compound  system  method  remark  O 1s chemical shift in binding energy, referenced to the average of all O sites in the defect-free film [eV]
amorphous InGaZnO4  O atom (of a hydroxyl; neighbours Ga at 1.97 Å (which has 5 O), Ga at 2.09 Å (5 O), Zn at 2.35 Å (5 O); H at 0.971 Å; 0.97 Å from the defect) at interstitial H (charge -1; as a hydroxyl; nearest metals Ga at 2.5 Å, Ga at 2.5 Å, Ga at 2.8 Å, Ga at 2.9 Å and In at 3.0 Å)  r2SCAN ΔSCF  a learned potential made the glass; metals trap two of the electrons, and in HSE06 such forms are almost never as stable as charge +1; includes a lasting rearrangement of the glass; without the cell's charged background, about 0.2 eV higher per unit of positive charge  1.19